{"formula": "H₂(ads) → 2 H(ads) on acac-covered Rh(211) (2.2 ligands nm⁻²)", "case": "1.78 nm² cell, acac: acetylacetonate", "xc": "optB88-vdW//rev-vdW-DF2", "remark": "not checked against measurements; it may split as it lands", "reaction energy (each species adsorbed separately) [eV]": -0.58}
{"formula": "reaction Ir(MeCp)(cod)* → Ir(cyclo[CCH2CH2CHCHCH2CH2CH])(MeCp)* + H* on Ir(111) precovered with 3.7 N per nm²", "case": "1.61 nm² cell, cod: 1,5-cyclooctadiene", "xc": "r²SCAN+rVV10//rev-vdW-DF2", "remark": "this method puts whole depositions too far uphill; an adsorbate's ring lies on the surface, and has nearly left its metal", "reaction energy (each species adsorbed separately) [eV]": -2.21}